DFT results

Q: What does r2SCAN meta-GGA give for the (100) face of orthorhombic NbWMo₂ intermetallic in Immm (d_slab = 9.5 Å)?
A: The average nearest-neighbor distance is 2.621 Å, the z_max − z_min of the slab's atomic positions is 8.127 Å and the closest atom–atom distance is 2.454 Å.

Task: estimate the DFT (PBEsol) result for the (112̄0) face of trigonal MnFeCoNi intermetallic in P3m1 (d_slab = 3.7 Å) (remark: doubtful: the cells may differ in a second way, such as a distortion that only some of them made, so their differences needn't come from the stated change).
Answer: average nearest-neighbor distance 2.348 Å and z_max − z_min of the slab's atomic positions 3.075 Å